We ran WC on ZrInGa2 (I-4m2) and found that its mean density of states in a window of roughly ±0.2 eV centred on EF is 0.282 states/eV per atom and its average Fermi velocity is 7.437 10⁵ m/s.
We ran DFT-LDA on Ba4PtP (P2/m) (+0.5% biaxial strain in the (010) plane) and found that its mean density of states in a window of roughly ±0.2 eV centred on EF is 0.697 states/eV per atom.
We ran optPBE-vdW on Zr5In3 (Cmmm) (fixed Ti5In3 cell) and found that its mean density of states in a window of roughly ±0.2 eV centred on EF is 0.781 states/eV per atom.
When HfIn2Ga (I-4m2) is calculated with OFR2, the mean density of states in a window of roughly ±0.2 eV centred on EF is 0.319 states/eV per atom and the average Fermi velocity is 7.072 10⁵ m/s.
When Co5Ir (C2/m) is calculated with rVV10, the mean density of states in a window of roughly ±0.2 eV centred on EF is 1.379 states/eV per atom, the near-EF spin polarization is -36.64 % and the maximum site-projected spin moment is 1.582 Bohr magnetons.
We ran GGA-PBEsol on TaN (P-62m) (at 2 GPa) and found that its mean density of states in a window of roughly ±0.2 eV centred on EF is 0.096 states/eV per atom.
When CaZnSn (F-43m) is calculated with vdW-DF, the mean density of states in a window of roughly ±0.2 eV centred on EF is 0.114 states/eV per atom, the intraband plasma frequency ωp (isotropic average) is 1.834 eV and the direction-averaged ρλ is 77.37 10⁻¹⁶ Ω m².
We ran GGA-PBEsol on Rh2PtCoAl4 (R-3m) and found that its mean density of states in a window of roughly ±0.2 eV centred on EF is 0.502 states/eV per atom, its near-EF spin polarization is 19.66 %, its Hill-averaged shear modulus GH is 56.91 GPa, its E_Hill is 156.0 GPa, its elastic stiffness coefficient c11 is 323.7 GPa and its elastic stiffness coefficient c12 is 152.6 GPa.
When ZrRhAl5 (P4/mmm) is calculated with MS2, the mean density of states in a window of roughly ±0.2 eV centred on EF is 0.325 states/eV per atom.
When RhPt2Sn (P4/mmm) (-2.4% [110] uniaxial strain) is calculated with HSE06 hybrid DFT, the mean density of states in a window of roughly ±0.2 eV centred on EF is 0.496 states/eV per atom, the average Fermi velocity is 3.600 10⁵ m/s, the strain-induced change in total energy is 8.732 meV/atom and the tension-positive uniaxial stress is -8.193 GPa.
We ran DFT-LDA on Ca2IrCdC (P4/mmm) (on the lattice of Ca2IrAgC) and found that its mean density of states in a window of roughly ±0.2 eV centred on EF is 0.440 states/eV per atom.
We ran LDA (VWN) on Mn2FeZn (P4/mmm) and found that its mean density of states in a window of roughly ±0.2 eV centred on EF is 0.905 states/eV per atom, its average Fermi velocity is 2.474 10⁵ m/s, its near-EF spin polarization is 26.03 % and its maximum site-projected spin moment is 2.063 Bohr magnetons.
We ran GGA-PBEsol on ReNi5 (Cmmm) and found that its mean density of states in a window of roughly ±0.2 eV centred on EF is 0.998 states/eV per atom, its Hill-averaged shear modulus GH is 114.8 GPa, its E_Hill is 300.1 GPa, its Poisson's ratio (Hill) is 0.307, its longitudinal wave velocity of the polycrystalline aggregate is 5.850 km/s and its aggregate shear-wave velocity VS is 3.086 km/s.
We ran HSE06 hybrid DFT on SrCuIn (C2/m) (fixed SrAgIn cell) and found that its mean density of states in a window of roughly ±0.2 eV centred on EF is 0.366 states/eV per atom.
We ran r2SCAN+D3(BJ)-ATM on Y3PtZn2 (P-3m1) and found that its mean density of states in a window of roughly ±0.2 eV centred on EF is 0.545 states/eV per atom.
We ran HSE06 hybrid DFT on MnIrCoSi (F-43m) (at 12 GPa) and found that its mean density of states in a window of roughly ±0.2 eV centred on EF is 0.162 states/eV per atom, its near-EF spin polarization is 92.90 % and its maximum site-projected spin moment is 3.689 Bohr magnetons.
When Sr2PtAl (R3m) (+2% [11-20] uniaxial strain) is calculated with BEEF-vdW, the mean density of states in a window of roughly ±0.2 eV centred on EF is 0.847 states/eV per atom, the average Fermi velocity is 4.073 10⁵ m/s and the tension-positive uniaxial stress is 0.501 GPa.
We ran optB88-vdW on Tl3H2F (Immm) (under 1.5 GPa pressure) and found that its mean density of states in a window of roughly ±0.2 eV centred on EF is 0.075 states/eV per atom.
We ran TPSS on MoCo (P4/mmm) and found that its mean density of states in a window of roughly ±0.2 eV centred on EF is 0.622 states/eV per atom and its average Fermi velocity is 5.463 10⁵ m/s.
We ran TPSS on Hf2NbSb (P4/mmm) and found that its mean density of states in a window of roughly ±0.2 eV centred on EF is 0.604 states/eV per atom and its average Fermi velocity is 4.420 10⁵ m/s.
We ran PBEsol+D3(BJ) on Si4C3Ge (P-43m) (biaxial ε∥ = -1.5%, (001) plane) (remark: doubtful: the k-mesh, or the interpolation on it, may be too coarse) and found that its mean density of states in a window of roughly ±0.2 eV centred on EF is 0.149 states/eV per atom.
We ran r2SCAN+D3(BJ) on HfSnS2Te2 (P3m1) (+3% uniaxial strain along [11-20]) and found that its mean density of states in a window of roughly ±0.2 eV centred on EF is 0.159 states/eV per atom and its tension-positive uniaxial stress is 2.259 GPa.
When TiHf3Mo2C3 (P3m1) (fixed TiNb3Mo2C3 cell) is calculated with DFT-LDA, the mean density of states in a window of roughly ±0.2 eV centred on EF is 0.971 states/eV per atom.
When AlLa (Pm-3m) is calculated with HISS, the mean density of states in a window of roughly ±0.2 eV centred on EF is 0.221 states/eV per atom and the average Fermi velocity is 6.458 10⁵ m/s.